Simulation summary

When a pair of neutral N and Mn atoms in vacuum (lowest state found, impact parameter b = 0, vs. E<sub>cm</sub>) is calculated with scalar-relativistic r2SCAN (remark: not checked against measurements), the turning-point distance for a collision energy of 1000 eV is 0.3529 Å and the turning-point distance for a collision energy of 3000 eV is 0.2189 Å.

When a pair of neutral Sn and Pt atoms in vacuum (lowest state found, impact parameter b = 0, vs. E<sub>cm</sub>) is calculated with scalar-relativistic CCSD(T) (remark: not checked against measurements; lacks spin-orbit coupling, which matters here), the turning-point distance for a collision energy of 1 eV is 1.871 Å, the turning-point distance for a collision energy of 3 eV is 1.818 Å, the turning-point distance for a collision energy of 10 eV is 1.693 Å, the turning-point distance for a collision energy of 30 eV is 1.513 Å, the turning-point distance for a collision energy of 100 eV is 1.261 Å and the turning-point distance for a collision energy of 300 eV is 1.011 Å.

We ran scalar-relativistic PBE0 on a pair of neutral Ni and Zr atoms in vacuum (lowest state found, impact parameter b = 0, vs. E<sub>cm</sub>) (remark: not checked against measurements) and found that its turning-point distance for a collision energy of 1000 eV is 0.599 Å and its turning-point distance for a collision energy of 3000 eV is 0.4184 Å.

When a pair of neutral H and Br atoms in vacuum (lowest state found, impact parameter b = 0, vs. E<sub>cm</sub>) is calculated with scalar-relativistic ωB97M-V (remark: not checked against measurements), the turning-point distance for a collision energy of 1 eV is 1.000 Å, the turning-point distance for a collision energy of 3 eV is 0.950 Å, the turning-point distance for a collision energy of 10 eV is 0.837 Å, the turning-point distance for a collision energy of 30 eV is 0.679 Å, the turning-point distance for a collision energy of 100 eV is 0.4686 Å and the turning-point distance for a collision energy of 300 eV is 0.298 Å.

We ran scalar-relativistic MP2 on a pair of neutral He and Pd atoms in vacuum (lowest state found, impact parameter b = 0, vs. E<sub>cm</sub>) (remark: not checked against measurements) and found that its turning-point distance for a collision energy of 1 eV is 1.456 Å, its turning-point distance for a collision energy of 3 eV is 1.278 Å, its turning-point distance for a collision energy of 10 eV is 1.064 Å, its turning-point distance for a collision energy of 30 eV is 0.851 Å, its turning-point distance for a collision energy of 100 eV is 0.621 Å and its turning-point distance for a collision energy of 300 eV is 0.4404 Å.

We ran scalar-relativistic Hartree-Fock on an isolated pair of neutral Cl and Pd atoms (lowest electronic state found, head-on collision, by centre-of-mass energy) (remark: not checked against measurements) and found that its turning-point distance for a collision energy of 1000 eV is 0.562 Å and its turning-point distance for a collision energy of 3000 eV is 0.3839 Å.

When a pair of neutral Mg and Ir atoms in vacuum (lowest state found, impact parameter b = 0, vs. E<sub>cm</sub>) is calculated with scalar-relativistic Hartree-Fock (remark: not checked against measurements), the turning-point distance for a collision energy of 300 eV is 0.780 Å, the turning-point distance for a collision energy of 1000 eV is 0.549 Å and the turning-point distance for a collision energy of 3000 eV is 0.3802 Å.

We ran scalar-relativistic ωB97M-V on a pair of neutral Ti and Cd atoms in vacuum (lowest state found, impact parameter b = 0, vs. E<sub>cm</sub>) (remark: not checked against measurements) and found that its turning-point distance for a collision energy of 1 eV is 2.343 Å, its turning-point distance for a collision energy of 3 eV is 2.041 Å, its turning-point distance for a collision energy of 10 eV is 1.701 Å, its turning-point distance for a collision energy of 30 eV is 1.393 Å, its turning-point distance for a collision energy of 100 eV is 1.080 Å and its turning-point distance for a collision energy of 300 eV is 0.827 Å.

When a pair of neutral Br and Ag atoms in vacuum (lowest state found, impact parameter b = 0, vs. E<sub>cm</sub>) is calculated with scalar-relativistic CCSD(T) (remark: not checked against measurements), the turning-point distance for a collision energy of 1000 eV is 0.655 Å and the turning-point distance for a collision energy of 3000 eV is 0.4667 Å.

We ran scalar-relativistic r2SCAN on an isolated pair of neutral B and N atoms (lowest electronic state found, head-on collision, by centre-of-mass energy) (remark: not checked against measurements) and found that its turning-point distance for a collision energy of 1000 eV is 0.1888 Å and its turning-point distance for a collision energy of 3000 eV is 0.0970 Å.

When a pair of neutral Be and Si atoms in vacuum (lowest state found, impact parameter b = 0, vs. E<sub>cm</sub>) is calculated with scalar-relativistic Hartree-Fock (remark: not checked against measurements), the turning-point distance for a collision energy of 1 eV is 1.664 Å, the turning-point distance for a collision energy of 3 eV is 1.521 Å, the turning-point distance for a collision energy of 10 eV is 1.257 Å, the turning-point distance for a collision energy of 30 eV is 0.930 Å, the turning-point distance for a collision energy of 100 eV is 0.626 Å and the turning-point distance for a collision energy of 300 eV is 0.4248 Å.

When a pair of neutral Ga and Cd atoms in vacuum (lowest state found, impact parameter b = 0, vs. E<sub>cm</sub>) is calculated with scalar-relativistic Hartree-Fock (remark: not checked against measurements), the turning-point distance for a collision energy of 1 eV is 2.323 Å, the turning-point distance for a collision energy of 3 eV is 2.021 Å, the turning-point distance for a collision energy of 10 eV is 1.679 Å, the turning-point distance for a collision energy of 30 eV is 1.394 Å, the turning-point distance for a collision energy of 100 eV is 1.119 Å and the turning-point distance for a collision energy of 300 eV is 0.879 Å.

When an isolated pair of neutral Mg and Ag atoms (lowest electronic state found, head-on collision, by centre-of-mass energy) is calculated with scalar-relativistic r2SCAN (remark: not checked against measurements), the turning-point distance for a collision energy of 1 eV is 1.906 Å, the turning-point distance for a collision energy of 3 eV is 1.752 Å, the turning-point distance for a collision energy of 10 eV is 1.508 Å, the turning-point distance for a collision energy of 30 eV is 1.261 Å, the turning-point distance for a collision energy of 100 eV is 0.996 Å and the turning-point distance for a collision energy of 300 eV is 0.747 Å.

We ran scalar-relativistic Hartree-Fock on a pair of neutral Te and W atoms in vacuum (lowest state found, impact parameter b = 0, vs. E<sub>cm</sub>) (remark: not checked against measurements; lacks spin-orbit coupling, which matters here) and found that its turning-point distance for a collision energy of 1 eV is 2.165 Å, its turning-point distance for a collision energy of 3 eV is 2.043 Å, its turning-point distance for a collision energy of 10 eV is 1.833 Å, its turning-point distance for a collision energy of 30 eV is 1.586 Å, its turning-point distance for a collision energy of 100 eV is 1.279 Å and its turning-point distance for a collision energy of 300 eV is 1.006 Å.

When a pair of neutral Nb and Bi atoms in vacuum (lowest state found, impact parameter b = 0, vs. E<sub>cm</sub>) is calculated with scalar-relativistic Hartree-Fock (remark: not checked against measurements; lacks spin-orbit coupling, which matters here), the turning-point distance for a collision energy of 1 eV is 2.378 Å, the turning-point distance for a collision energy of 3 eV is 2.189 Å, the turning-point distance for a collision energy of 10 eV is 1.901 Å, the turning-point distance for a collision energy of 30 eV is 1.613 Å, the turning-point distance for a collision energy of 100 eV is 1.289 Å and the turning-point distance for a collision energy of 300 eV is 1.005 Å.

When a pair of neutral Cr and Ni atoms in vacuum (lowest state found, impact parameter b = 0, vs. E<sub>cm</sub>) is calculated with scalar-relativistic PBE0 (remark: not checked against measurements), the turning-point distance for a collision energy of 1 eV is 1.735 Å, the turning-point distance for a collision energy of 3 eV is 1.576 Å, the turning-point distance for a collision energy of 10 eV is 1.360 Å, the turning-point distance for a collision energy of 30 eV is 1.148 Å, the turning-point distance for a collision energy of 100 eV is 0.915 Å and the turning-point distance for a collision energy of 300 eV is 0.707 Å.

When an isolated neutral Ag–Ag atom pair (lowest state found, impact parameter b = 0, vs. E<sub>cm</sub>) is calculated with scalar-relativistic CCSD(T) (remark: not checked against measurements), the turning-point distance for a collision energy of 1 eV is 1.994 Å, the turning-point distance for a collision energy of 3 eV is 1.891 Å, the turning-point distance for a collision energy of 10 eV is 1.706 Å, the turning-point distance for a collision energy of 30 eV is 1.485 Å and the turning-point distance for a collision energy of 100 eV is 1.208 Å.

We ran scalar-relativistic MP2 on a pair of neutral Cl and Ti atoms in vacuum (lowest state found, impact parameter b = 0, vs. E<sub>cm</sub>) (remark: not checked against measurements) and found that its turning-point distance for a collision energy of 10 eV is 1.419 Å, its turning-point distance for a collision energy of 30 eV is 1.209 Å, its turning-point distance for a collision energy of 100 eV is 0.930 Å, its turning-point distance for a collision energy of 300 eV is 0.708 Å, its turning-point distance for a collision energy of 1000 eV is 0.4657 Å and its turning-point distance for a collision energy of 3000 eV is 0.3046 Å.

When a pair of neutral C and Br atoms in vacuum (lowest state found, impact parameter b = 0, vs. E<sub>cm</sub>) is calculated with scalar-relativistic ωB97M-V (remark: not checked against measurements), the turning-point distance for a collision energy of 1 eV is 1.379 Å, the turning-point distance for a collision energy of 3 eV is 1.324 Å, the turning-point distance for a collision energy of 10 eV is 1.204 Å, the turning-point distance for a collision energy of 30 eV is 1.037 Å, the turning-point distance for a collision energy of 100 eV is 0.808 Å and the turning-point distance for a collision energy of 300 eV is 0.579 Å.

We ran scalar-relativistic CCSD(T) on a pair of neutral Ba and Os atoms in vacuum (lowest state found, impact parameter b = 0, vs. E<sub>cm</sub>) (remark: not checked against measurements; less sure, as one determinant describes the pair poorly) and found that its turning-point distance for a collision energy of 300 eV is 1.021 Å.

We ran scalar-relativistic PBE0 on an isolated pair of neutral O and Zr atoms (lowest electronic state found, head-on collision, by centre-of-mass energy) (remark: not checked against measurements) and found that its turning-point distance for a collision energy of 1 eV is 1.281 Å, its turning-point distance for a collision energy of 3 eV is 1.249 Å, its turning-point distance for a collision energy of 10 eV is 1.164 Å, its turning-point distance for a collision energy of 30 eV is 1.026 Å, its turning-point distance for a collision energy of 100 eV is 0.833 Å and its turning-point distance for a collision energy of 300 eV is 0.643 Å.

We ran scalar-relativistic MP2 on an isolated pair of neutral N and Sc atoms (lowest electronic state found, head-on collision, by centre-of-mass energy) (remark: not checked against measurements) and found that its turning-point distance for a collision energy of 1 eV is 1.256 Å, its turning-point distance for a collision energy of 3 eV is 1.204 Å, its turning-point distance for a collision energy of 10 eV is 1.085 Å, its turning-point distance for a collision energy of 100 eV is 0.730 Å, its turning-point distance for a collision energy of 1000 eV is 0.3415 Å and its turning-point distance for a collision energy of 3000 eV is 0.209 Å.

When a pair of neutral Sc and Pb atoms in vacuum (lowest state found, impact parameter b = 0, vs. E<sub>cm</sub>) is calculated with scalar-relativistic ωB97M-V (remark: not checked against measurements; lacks spin-orbit coupling, which matters here), the turning-point distance for a collision energy of 1 eV is 2.190 Å, the turning-point distance for a collision energy of 3 eV is 2.012 Å, the turning-point distance for a collision energy of 10 eV is 1.753 Å, the turning-point distance for a collision energy of 30 eV is 1.484 Å and the turning-point distance for a collision energy of 100 eV is 1.167 Å.

When an isolated pair of neutral Be and V atoms (lowest electronic state found, head-on collision, by centre-of-mass energy) is calculated with scalar-relativistic CCSD(T) (remark: not checked against measurements), the turning-point distance for a collision energy of 1 eV is 1.761 Å, the turning-point distance for a collision energy of 3 eV is 1.530 Å, the turning-point distance for a collision energy of 30 eV is 0.906 Å, the turning-point distance for a collision energy of 100 eV is 0.673 Å, the turning-point distance for a collision energy of 300 eV is 0.4609 Å and the turning-point distance for a collision energy of 1000 eV is 0.2851 Å.